Calculated properties

formula  symmetry  theory  remark  formation enthalpy [eV per atom]  lab value
TaMoS4  Pm  PBE+D3(BJ)  -  -1.10  -
Zr3Si3N8  P-6  DFT (PBE)  -  -1.24  -
Na2MoO4  Fd-3m  DFT (LDA)  -  -2.31  formation enthalpy = -368 kcal/mol (298 K)
WHfSTe3  P-3m1  SevenNet-l3i5 (machine-learned potential)  doubtful: it includes the strain energy of another functional's geometry  -0.60  -